{"compound": "4H-SiC", "space_group": "P63mc", "system": "Cr on Si's site, on the 2b site with 4 C neighbours at a mean 1.89 Å", "method": "DD-RSH-CAM", "Cr–C nearest-neighbour bond length for charge 0 [angstrom]": 1.94, "distance of the Cr atom from the lattice site, charge 0 [angstrom]": 0.01, "Cr–C nearest-neighbour bond length for charge -1 [angstrom]": 2.01, "distance of the Cr atom from the lattice site, charge -1 [angstrom]": 0.04, "Cr–C nearest-neighbour bond length for charge -2 [angstrom]": 2.04, "distance of the Cr atom from the lattice site, charge -2 [angstrom]": 0.03}